Formula	Symmetry	Method	Density of states within about 0.2 eV of the Fermi level [states/eV per atom]
cubic GaAl	Pm-3m	SCAN	0.400
monoclinic WMo$_{2}$GeSi$_{5}$	Cm	DFT (r2SCAN)	0.075